Calculated properties

Rb3As [P63/mmc, no. 194] by r2SCAN + spin-orbit coupling (remark: The undoped crystal's own electrons and holes change the coefficient by 10 μV/K or more up to 10¹⁹ per cm³ at 300 K, up to 10²⁰ at 600 K and up to 10²¹ at 900 K, and the second set's often at heavier doping and lower temperature too. Those values, of which some even have their sign reversed, hang on the gap, and on giving electrons and holes the same relaxation time. r2SCAN usually makes a gap too narrow. HSE06 gives these bands a gap of 0.39 eV) → undoped conductivity over relaxation time (a, 300 K) 0.077 ×10¹⁸ per Ω m s, undoped conductivity over relaxation time (a, 600 K) 1.2 ×10¹⁸ per Ω m s, undoped conductivity over relaxation time (a, 900 K) 3.2 ×10¹⁸ per Ω m s, undoped conductivity over relaxation time (c, 300 K) 0.11 ×10¹⁸ per Ω m s, undoped conductivity over relaxation time (c, 600 K) 1.6 ×10¹⁸ per Ω m s, undoped conductivity over relaxation time (c, 900 K) 4.3 ×10¹⁸ per Ω m s
ZnTe [P63mc] by r2SCAN and r2SCAN+rVV10 → largest Pockels coefficient 4.12 pm/V, largest n3r 89.7 pm/V, largest n3r over the permittivity along the field 8.73 pm/V
ScAgBaSeS2 [Cmcm, no. 63] by r2SCAN → strongest infrared line 114 cm-1, strongest infrared line's intensity 1043 km/mol, total infrared intensity 2687 km/mol, highest polar longitudinal frequency 309 cm-1
HgMgSi2As4 [I-4, no. 82], at 300 kelvin by r2SCAN → frequency below which heat is carried (50%) 28 cm-1, frequency below which heat is carried (90%) 120 cm-1
Sb4Te3Se3 [Cm, no. 8] by r2SCAN+rVV10 → formation energy -0.21 eV per atom
Pr2SiO4CN2 [P-1, no. 2] by r2SCAN → rms displacement at 298 K (N, a) 0.082 Å, rms displacement at 298 K (N, b) 0.097 Å, rms displacement at 298 K (N, c) 0.145 Å
C9H9Br2CuN2 [C2/m, no. 12], p-type transport by r2SCAN + spin-orbit coupling (remark: The undoped crystal's own electrons and holes change the coefficient by 10 μV/K or more up to 10¹⁹ per cm³ at 300 K, up to 10²¹ at 600 K and up to 10²¹ at 900 K, and the second set's often at heavier doping and lower temperature too. Those values, of which some even have their sign reversed, hang on the gap, and on giving electrons and holes the same relaxation time. r2SCAN usually makes a gap too narrow. HSE06 gives these bands a gap of 1.19 eV; The holes are so heavy that they may hop rather than move in bands, which the calculation assumes) → Seebeck coefficient at 300 K (doping 1e+18 per cm³) -200 μV/K, Seebeck coefficient at 300 K (doping 1e+19 per cm³) 433 μV/K, Seebeck coefficient at 300 K (doping 1e+20 per cm³) 388 μV/K, Seebeck coefficient at 300 K (doping 1e+21 per cm³) 185 μV/K
Ti2ZrPb3O9 [Cm, no. 8] by r2SCAN → highest phonon frequency 823 cm-1, highest longitudinal phonon frequency at gamma 821 cm-1, mean phonon frequency 297 cm-1, Debye temperature of the mean phonon frequency 569 K, widest phonon gap 22 cm-1, zero point energy 55.2 meV/atom
Y3La5O12 [I212121, no. 24] by r2SCAN → strongest Raman line 321 cm-1, strongest Raman line percent of area 18, strongest Raman line efficiency 82 ×10⁻⁹ per cm per sr, total Raman efficiency 440 ×10⁻⁹ per cm per sr, mean electronic permittivity 3.93
IrPTe [P213, no. 198] by r2SCAN + spin-orbit coupling (remark: The undoped crystal's own electrons and holes change the coefficient by 10 μV/K or more up to 10¹⁸ per cm³ at 900 K, and the second set's often at heavier doping and lower temperature too. Those values hang on the gap, and on giving electrons and holes the same relaxation time. r2SCAN usually makes a gap too narrow. HSE06 gives these bands a gap of 1.45 eV) → undoped conductivity over relaxation time (600 K) 0.00034 ×10¹⁸ per Ω m s, undoped conductivity over relaxation time (900 K) 0.017 ×10¹⁸ per Ω m s
CdHg4TeSe4 [I-4m2, no. 119] by r2SCAN+rVV10 → volume 30.0 Å³ per atom
AgTlS [Pnma, no. 62] by r2SCAN → static dielectric constant 29.6